Calculated properties

compound; system; method; remark; infrared intensity lost (per cell, as that of one line of the same height) [km/mol]
α-cristobalite SiO2(101) with 4.9 single silanols per nm²; "loss peak (mostly the O-H stretch of OH bonded to Hf; the higher in wavenumber of 2 such) in the infrared difference spectrum (after less before, reacting groups only, field normal to the surface, 20 cm-1 line width) of the step Hf-O-H* + Hf(NMe2)4 → Hf-O-Hf(NMe2)3* + HNMe2 (earlier: HfCl4 binds at O-H and loses Cl as HCl, then H2O replaces the grafted group's Cl with OH, releasing HCl (three times)), 1.6 nm² cell"; r2SCAN+rVV10; "not checked against measurements; the product may have lower forms"; 100